Formula	Space group	Case	Method	Remark	Result
monoclinic HfO₂	-	pair made of a Ba substitutional on Hf and a W substitutional on Hf, charge -2, spin 1, about C1 symmetry, nucleus: Hf with 7 O at 2.06 to 2.27 Å, 3.41 Å from the atom with the most spin	r²SCAN on HSE06 geometries	hardly checked against measurements for such a metal; the isotropic part lacks core polarization	¹⁷⁷Hf Fermi contact hyperfine interaction 5.30 MHz; dipolar ¹⁷⁷Hf hyperfine coupling constant T (A∥ = a_iso + 2T) -0.18 MHz
amorphous InGaZnO₄ with a surface OH density of 6.9 nm⁻²	-	band of the bend of OH bonded to Ga (the higher in wavenumber of 2 such; one mode per cell) at the reacting site before the step O-H* + MoO2Cl2 → O-MoO2Cl* + HCl, 1.2 nm² cell	DFT (PBEsol)	such values missed their lab check in r2SCAN+rVV10; one small patch, and a learned potential made the glass	harmonic frequency ω 1018 cm⁻¹
Ge-doped AlAs (F-43m, 6.25% of Al sites substituted, 1.4×10²¹ cm⁻³)	-	periodic array of neutral dopants, at the undoped r2SCAN lattice, no spin-orbit coupling	r2SCAN meta-GGA	not checked against measurements; its carriers are neither clearly free nor bound	calculated mean energy of the majority-spin Ge s level in the gap above the valence band edge 1.68 eV; calculated lowest energy of the majority-spin Ge s-like state in the forbidden gap, measured from the valence-band maximum 1.40 eV; calculated E_top of the majority-spin Ge s gap level − E_VBM 1.79 eV; filling fraction of the majority-spin Ge s state in the bandgap 86 %; fraction on the germanium atom of the majority-spin Ge s level in the gap 30 %
ordered In₀.₂₅Al₀.₇₅P	P4̄3m	N substitutional on P, an ordered alloy, with the pure elements as reservoirs	r²SCAN with HSE06 band edges	not checked against measurements	formation energy with the Fermi level at midgap 0.32 eV; q minimizing the formation energy E_f(q) at EF = Eg/2 above the VBM 0.00 e
a Si vacancy near the interface of HfO2/SiO2 on Si0.5Ge0.5(001) strained to Si	-	7.4 Å into the Si0.5Ge0.5 from interface 1, the upper (001) face of Si0.5Ge0.5 against SiO2, at a site bonded to 4 Si	TASK	one site in one model; shallow levels aren't counted; the defect moves or rebonds away from this site; its rebonding leaves an atom further out short of a bond	stable charge state at the VBM of Si₀.₅Ge₀.₅ 1 e; lowest-energy charge state with the Fermi level at the Si₀.₅Ge₀.₅ CBM -2 e
a-InGaZnO (In:Ga:Zn = 1:1:2)	-	Zn atom (neighbours O at 1.87, 1.87 and 1.92 Å; nearest metal Zn at 2.83 Å; 2.45 Å from the defect) at an O vacancy (charge +2; the missing O was bonded to 2 In, 1 Ga and 1 Zn; nearest metals In at 2.3 Å, Zn at 2.5 Å, Ga at 2.8 Å, In at 2.8 Å and Ga at 3.0 Å)	HSE06 on r²SCAN geometries	such values missed their lab check; a learned potential made the glass	QCC C_Q for Zn-67 59.7 MHz; electric field gradient asymmetry parameter 0.11
reaction Ir(hfac)(CO)₂* → Ir(hfac)(CO)* + CO* on Ir(111) precovered with 7.4 Si per nm²	-	1.61 nm² cell, hfac: hexafluoroacetylacetonate	r²SCAN+rVV10//rev-vdW-DF2	the same calculation in rev-vdW-DF2 missed its lab check on clean surfaces' barriers; the barrier may be too high, as the path starts above the reactants' lowest state	ETS − E(gas-phase reactant) -2.51 eV
Au at the coincidence interface of Mo(110) with bcc Ta(110)	-	one solute atom per 0.63 nm², matched at 9:8 surface cells, rotated by 19.5°, Ta strained by 1.1% and 1.1%	RPBE	not checked against measurements; an idealized interface, with no sites tried inside the Ta; an atom of the conductor has entered the other material	E_seg,min (from a bulk Mo substitutional site, negative if bound) -0.90 eV
Sr-substituted Pbca Hf₀.₅Zr₀.₅O₂ (antipolar orthorhombic), Sr/(all cations) = 6.25%, compensating O vacancy site fraction = 3.12%	-	clamped to the polar phase's (001) plane at +2% biaxial strain, in its own lowest orientation, one quasi-random Hf15Zr15Sr2O62 cell	DFT-LDA	not checked against measurements	smallest of the three pseudocubic lattice parameters 4.904 Å; intermediate pseudocubic lattice parameter 5.102 Å; longest pseudocubic lattice parameter 5.324 Å
β-Ga₂O₃	-	pair made of an Al substitutional on Ga and a Hf substitutional on Ga, charge +1, on the Ga site with 6 O at 1.94 to 2.07 Å, atom: Hf with 6 O at 2.01 to 2.16 Å, part of the defect	r²SCAN ΔSCF	such values missed their lab check, which had only other elements; the frozen core may make Hf's shifts 10 to 20% too large	Hf 4f BE shift referenced to the hafnium-on-gallium defect with charge +1 0.03 eV; initial-state contribution to the Hf 4f core-level shift relative to substitutional Hf on the Ga site in charge state +1 0.02 eV; final-state screening term in ΔEB(Hf 4f) relative to Hf_Ga(q = +1) 0.01 eV
F-covered AlN(0001) having three F atoms for each four uppermost Al	-	reaction Al* + F* + Si(CH3)3(OCH3)(g) → Al(OCH3)* + SiF(CH3)3(g) at a top Al atom (originally bonded to 3 N and 3 F), 1.33 nm² cell	rev-vdW-DF2//r²SCAN+rVV10	not checked against measurements; the polar slab has an unscreened field	ΔE_uptake of the ligand -0.66 eV
carbon-depositing step CCN* → CN* + C* on the (111) face of platinum	-	-	optB88-vdW//rev-vdW-DF2	not checked against measurements	reaction energy for separately adsorbed reactants and products 0.45 eV
Si	-	pair made of a substitutional Se impurity and a substitutional Sn impurity, in its lowest form at each charge	r2SCAN meta-GGA	-	defect relaxation volume in charge state +1 at EF = E_VBM 16.6 Å3; relaxation volume for q = +1, EF at the CBM 13.8 Å3; dE_f/dε_∥ ((001) biaxial strain, tension positive, charge state +1, EF = E_VBM) -127 meV/%; dE_f/dε for uniaxial stress ∥ [110] (ε > 0 in tension, q = +1, EF = E_VBM, min. over orientations) -72 meV/%; maximum strain derivative of the defect formation energy over orientations, uniaxial tension along [110], charge state +1, Fermi level at the VBM -47 meV/%
amorphous Si₂N₂O surface with NH₂, OH and NH densities of 1.7, 3.4 and 3.4 nm⁻², respectively	-	Br atom (bonded to Hf; one of 4 alike) of intact adsorbed HfBr4, coverage 0.85 per nm²	PBEsol ΔSCF on r²SCAN+rVV10 geometries	its lab check passed, but had no case like this; one small patch, and a learned potential made the glass; the surface is metastable, as it has a lower form	BE(Br 3d5/2) relative to E_vac of the surface prior to adsorption (single-line experimental calibration) 73.90 eV
cubic Y2O3	Ia-3	Ge on Y's site next to a vacancy of O, charge -2, spin 1/2, on the Y site with 6 O at a mean 2.28 Å, about C1 symmetry, nucleus: Y with 5 O at 2.20 to 2.36 Å and 1 Ge at 2.94 Å, 2.94 Å from the atom with the most spin	HSE06 hybrid DFT	-	net spin within the atom's Voronoi cell 0.089 electrons; s contribution to the site's PAW-sphere spin magnetisation 0.009 electrons; site-projected net spin of p character (PAW sphere) 0.025 electrons; d-projected spin magnetization within the atom's PAW sphere 0.049 electrons; f-orbital spin population in the atom's PAW sphere 0.003 electrons
a free-standing (-111) film of 6 cation layers cut from monoclinic (P21/c) HfO2	-	with 2 H2O taken up on each face, doped with 1 Si for Hf per 44 Å² cell, dopants in the second cation layer	PBEsol on r²SCAN+rVV10 geometries	the same calculation in r2SCAN+rVV10 missed its lab check	segregation energy relative to the film center (negative = favorable) -0.106 eV per Si
interstitial F near the interface of amorphous HfO2 on amorphous InGaZn4O7	-	4.6 Å into the amorphous HfO2 from interface 1, bonded to 2 Hf at charge +1, bonded to 3 Hf at charge -1	HSE06 hybrid DFT	one site in one model; a metastable level; includes a wider rearrangement of the stack; this method missed its lab check; includes rebonding	vertical transition level relative to the a-InGaZn₄O₇ valence band maximum, q = 0 → -1 2.99 eV; relaxation energy after the vertical transition from charge 0 to -1 1.74 eV; mass-weighted structural difference between the equilibrium geometries in charge states 0 and -1 10.9 amu^½ Å
a-InGaZnO (In:Ga:Zn = 2:3:1)	-	Ga atom (bonded to 4 O; 2.76 Å from the defect) at an O vacancy (charge +2; the missing O was bonded to 1 In and 2 Ga; nearest metals Ga at 2.2 Å, In at 2.2 Å, Ga at 2.8 Å, Zn at 3.0 Å and In at 3.1 Å)	HSE06 on r²SCAN geometries	such values missed their lab check; a learned potential made the glass	quadrupole interaction constant C_Q of the ⁷¹Ga nucleus 28.2 MHz
transition state for O diffusion into the stepped Rh(211) surface	-	the most weakly bound atom of an adsorbed layer of 9.9 O atoms/nm² (7 per cell), with the others left on the surface, between its most stable site up to 2.15 Å deep and that 2.15 to 4.3 Å deep	rev-vdW-DF2	a whole plane shifted sideways, so it may depend on the slab's size	O height above the topmost atoms of the clean surface -2.22 Å; nearest O–Rh separation 1.89 Å; distance from O to its nearest O neighbor in the adlayer 3.37 Å; Bader charge of the oxygen atom -0.81 e
reaction SiH2Cl2* → SiH2Cl* + Cl* on Si-terminated MnP-type RhSi(011) (axes b < a < c) precovered with 8.8 Cl per nm²	-	1.58 nm² cell	harmonic transition-state theory on optB88-vdW//rev-vdW-DF2	the same calculation in rev-vdW-DF2 missed its lab check on clean surfaces' barriers; the layer rearranges into a higher form than its reference, and a lower one may exist; an adsorbed state may be short-lived	log10 kb (s⁻¹ per site, unit coverages) at 300 °C 0.0
the aqueous cleavage of the Si-Si bond of SiH3-SiH3 (a cluster model of silicon) by water	-	4 further explicit waters, in pure water, associative path	ωB97M-V/SMD//B3LYP-D4	this method missed its lab check	electronic energy change on forming the reactant complex from the isolated reactants -17.4 kJ/mol; ΔE_elec of TS1 (Si–O formation, 2 H transfers) vs. separated reactants 72.1 kJ/mol; ΔE_elec of the first intermediate (adduct) vs. separated reactants 66.2 kJ/mol; E_elec of the Si–Si cleavage transition state TS2 relative to the sum of the isolated reactant energies 80.2 kJ/mol; relative electronic energy of the second intermediate (bond cleaved, new group at the center, separated reactants set to zero) 72.7 kJ/mol; E(TS3) − E(separated reactants) for the step with 2 H transfers 73.2 kJ/mol
borosilicate glass with four B to 15 Si (modelled as Si30B8O72)	-	reaction Si-O + H2 → Si-H + H-O of one molecule with one Si-O bond, at one 1.63 Å bond picked as typical, with the attacked Si bonded to 4 O, and the leaving O to 2 Si at an angle of 124° to the bond	PBE0-D3(BJ) on r²SCAN+rVV10 geometries	barely checked against measurements; the glass is a bond-switching model; probably about 0.2 eV too low, to judge by coupled cluster on molecules	transition state energy ETS (referenced to the free gas and pristine glass) 2.62 eV; activation energy relative to the molecule's lowest-energy state next to the bond 2.75 eV
silicon nitride cluster model Si(NH₂)₂(OH)-NHSiH₃ in the second intermediate state of its Si–N bond-breaking reaction with H₃PO₄ in water	-	4 further explicit waters, etchant at 1 mol/L, associative path; at this point: adduct	B3LYP-D4/C-PCM	-	distance between the central Si and the leaving N 1.721 Å
gas-phase oxidative addition Rh(C2H4)2(acac) + N2H4 → Rh(C2H4)2(acac)(NH2)2	-	acac: acetylacetonate	ωB97M-V//ωB97X-D3(BJ)	spin-contaminated	Eckart tunneling coefficient of the highest-lying transition state at 100 °C 1.3; Eckart tunneling coefficient of the highest-lying transition state at 200 °C 1.2; Eckart tunneling coefficient of the highest-lying transition state at 300 °C 1.1; Eckart tunneling coefficient of the highest-lying transition state at 400 °C 1.1
clean (0001) surface of ruthenium	-	band of the Si-C stretch of CH3 bonded to Si (one mode per cell) at the reacting site after the step SiHMe3 → SiMe3* + H*, 1.0 nm² cell	rev-vdW-DF2	such values missed their lab check in r2SCAN+rVV10; the product may have lower forms	harmonic frequency ω 649 cm⁻¹
ordered Mg₀.₁₂₅Zn₀.₈₇₅Se	F4̄3m	Na substitutional on Zn, an ordered alloy, on the 24g site with 4 Se neighbours at a mean 2.46 Å	r²SCAN with HSE06 band edges + a polaron self-interaction correction	the host's gap may be too narrow; this method missed its lab check	ε(-1/0) − Ev 0.39 eV; Ec − ε(-1/0) 2.10 eV
vacancy on the Ga site near the interface of Al₂SiO₅ and GaN (0001)	-	1.5 Å into the GaN from interface 2, the N face, (000-1), of GaN against Al2SiO5, at a site bonded to 4 N	HSE06 hybrid DFT	one site in one model; the defect moves or rebonds away from this site; includes a wider rearrangement of the stack; not converged with the cell's size; this method missed its lab check	thermodynamic charge transition level ε(+4/+3) referenced to the GaN valence band maximum 0.55 eV; conduction band minimum of GaN minus the (+4/+3) charge transition level 2.66 eV; E(+4/+3) − EV, with EV of amorphous Al₂SiO₅ 1.50 eV; (+4/+3) charge transition level below the CBM of amorphous Al₂SiO₅ 4.22 eV; thermodynamic charge transition level ε(+3/+2) referenced to the GaN valence band maximum 1.37 eV; conduction band minimum of GaN minus the (+3/+2) charge transition level 1.84 eV
Cu at the Σ9 (221)[11̄0] symmetric tilt boundary in body-centred cubic Mo	-	substituting for Mo, 3.36 solute atoms per nm²	r2SCAN meta-GGA	-	minimum Cu-Mo internuclear distance 2.40 Å; copper solute charge by Bader partitioning -0.63 e; increase in normal expansion over the pure, solute-free grain boundary -0.16 Å
the reaction Si2Cl6* → SiCl2SiCl3* + Cl* on Ni/Si-terminated NiSi(111) precovered with 5.2 Cl per nm²	-	1.16 nm² cell	harmonic transition-state theory on optB88-vdW//rev-vdW-DF2	the same calculation in rev-vdW-DF2 missed its lab check on clean surfaces' barriers; the barrier may be too high, as the path starts above the reactants' lowest state; the layer rearranges into a higher form than its reference, and a lower one may exist; the search may have missed a lower arrangement of the layer; may be too fast, as any rise to the separated fragments isn't counted	decadic logarithm of the forward rate coefficient in s⁻¹ at 200 °C -4.7; decadic logarithm of the forward rate coefficient in s⁻¹ at 300 °C -1.8; decadic logarithm of the forward rate coefficient in s⁻¹ at 400 °C 0.3; base-10 logarithm of the reaction probability per incident gas molecule at 300 °C, if not blocked by the layer -13.2
TiN(111), with a full layer of O in the places of the next N, and H on one O in three	-	reaction O-H* + TiCl4 → O-TiCl3* + HCl (first ligand exchange), 0.93 nm² cell	r²SCAN+rVV10	a structure isn't fully relaxed	ΔE_ZPE of the intrinsic activation barrier (adsorbed state → TS) -0.11 eV; ΔZPE of the transition state relative to the separated reactants -0.10 eV; change in zero-point energy from the separated reactants to the separated products -0.14 eV
amorphous ternary oxide containing indium and gallium in a mole ratio of 1 to 2	-	O atom (bonded to 1 In and 3 Ga; 3.90 Å from the defect) at interstitial H (charge -1; as a hydroxyl; nearest metals Ga at 2.4 Å, Ga at 2.6 Å, In at 2.6 Å, Ga at 2.7 Å and In at 3.0 Å)	r2SCAN meta-GGA	such values missed their lab check; a learned potential made the glass; metals trap two of the electrons, and in HSE06 such forms are almost never as stable as charge +1	nuclear quadrupole coupling constant C_Q of ¹⁷O 2.56 MHz; electric field gradient asymmetry parameter 0.67
HfZrO4	Pc	Al on Zr's site next to La on Zr's site, polar orthorhombic phase, Hf and Zr in alternate (001) planes, charge -2, atom: O with 2 Hf at 2.02 to 2.18 Å and 1 Zr at 2.05 Å, 2.9 Å from the defect	PBEsol ΔSCF on r²SCAN geometries	such values missed their lab check	O 1s binding energy shift with respect to the corresponding site in the pristine bulk -1.02 eV; O 1s BE shift referenced to the mean over O sites in the pristine host -0.80 eV